ωB97X-D3(BJ) predicts that the gas-phase oxidative addition IrCl(CO)3 + SiH4 → IrH(SiH3)Cl(CO)3 has a Hirshfeld charge on the Ir in the product of 0.05 e. ωB97X-D3(BJ) gives the gas-phase oxidative addition Ir(MeCp) + HI → IrH(MeCp)I a Hirshfeld charge on the Ir in the product of 0.08 e. ωB97X-D3(BJ) predicts that the vapor-phase conversion of IrCl(CO)2 into IrH(SiHCl2)Cl(CO)2 via SiH2Cl2 oxidative addition has a Hirshfeld charge on the Ir in the product of 0.04 e. ωB97X-D3(BJ) predicts that Ir(Me-amd)(CO) + HCl → IrH(Me-amd)Cl(CO) (oxidative addition, gas phase) (Me-amd: N,N'-dimethylacetamidinate) has a Hirshfeld charge on the Ir in the product of 0.24 e. ωB97X-D3(BJ) predicts that the gas-phase oxidative addition Ir(EtCp) + SiH2Cl2 → Ir(SiH2Cl)(EtCp)Cl has a Hirshfeld charge on the Ir in the product of 0.11 e. ωB97X-D3(BJ) predicts that the oxidative addition step Ir(acac)(CO) (g) + H2O (g) → IrH(acac)(OH)(CO) (g) (acac: acetylacetonate) has a Hirshfeld charge on the Ir in the product of 0.28 e. ωB97X-D3(BJ) gives the vapor-phase conversion of IrCl(CO)2 into Ir(SiH2Cl)Cl2(CO)2 via SiH2Cl2 oxidative addition a Hirshfeld charge on the Ir in the product of 0.15 e. ωB97X-D3(BJ) gives the oxidative addition step Ir(acac)(CO)2 (g) + NH3 (g) → IrH(acac)(NH2)(CO)2 (g) (acac: acetylacetonate) (remark: the path may end in a higher isomer of the product) a Hirshfeld charge on the Ir in the product of 0.27 e. ωB97X-D3(BJ) gives Ir(acac) + HI → IrH(acac)I (oxidative addition, gas phase) (acac: acetylacetonate) a Hirshfeld charge on the Ir in the product of 0.24 e. ωB97X-D3(BJ) predicts that the gas-phase oxidative addition IrCl(CO)2 + H2O → IrH(OH)Cl(CO)2 has a Hirshfeld charge on the Ir in the product of 0.25 e. ωB97X-D3(BJ) predicts that the gas-phase oxidative addition Ir(EtCp) + HI → IrH(EtCp)I has a Hirshfeld charge on the Ir in the product of 0.09 e. ωB97X-D3(BJ) gives the gas-phase reaction Ir(acac) + H2O → IrH(acac)(OH) (acac: acetylacetonate) a Hirshfeld charge on the Ir in the product of 0.27 e. ωB97X-D3(BJ) predicts that the gas-phase oxidative addition Ir(Me-amd)(CO)2 + H2 → IrH2(Me-amd)(CO)2 (Me-amd: N,N'-dimethylacetamidinate) has a Hirshfeld charge on the Ir in the product of 0.12 e.